Simulation summary

| Crystal | Space group | Theory | Density of states at the Fermi energy [per eV per atom] |
|---|---|---|---|
| trigonal In<sub>2</sub>SrGe<sub>2</sub> | P-3m1, #164 | r2SCAN meta-GGA | 0.072 |
| hexagonal Ru<sub>6</sub>ScGe<sub>6</sub> | P6/mmm, #191 | r2SCAN meta-GGA | 0.47 |
| rhombohedral Au<sub>6</sub>Pd<sub>12</sub>Zr | R-3, #148 | r2SCAN meta-GGA | 0.39 |
| orthorhombic ZnLa | Pnma, #62 | r2SCAN meta-GGA | 0.59 |
| monoclinic Sn<sub>2</sub>RuLa | P2<sub>1</sub>/m, #11 | r2SCAN meta-GGA | 0.34 |
| tetragonal PaCoON | P4/mmm, #123 | r2SCAN meta-GGA | 0.55 |
| cubic Ni<sub>21</sub>U<sub>2</sub>B<sub>6</sub> | Fm-3m, #225 | r2SCAN meta-GGA | 0.77 |
| tetragonal AuPdTiZr | P4mm, #99 | r2SCAN meta-GGA | 0.51 |
| orthorhombic Al<sub>6</sub>Co | Cmcm, #63 | r2SCAN meta-GGA | 0.42 |
| tetragonal InZnAg | P4/nmm, #129 | r2SCAN meta-GGA | 0.23 |
| monoclinic CoSc<sub>2</sub>Ge<sub>3</sub> | Cm, #8 | r2SCAN meta-GGA | 0.48 |
| monoclinic Hg<sub>2</sub>Ag<sub>2</sub>I<sub>3</sub> | C2/m, #12 | r2SCAN+rVV10 | 0.12 |
| tetragonal ZnTi<sub>2</sub>ScC | P4/mmm, #123 | r2SCAN meta-GGA | 0.45 |
| hexagonal MoCrS<sub>4</sub> | P-6m2, #187 | r2SCAN+rVV10 | 0.066 |
| monoclinic Rh<sub>2</sub>CoTe<sub>6</sub> | C2/m, #12 | r2SCAN+rVV10 | 0.52 |
| rhombohedral Zn<sub>17</sub>Y<sub>2</sub> | R-3m, #166 | r2SCAN meta-GGA | 0.21 |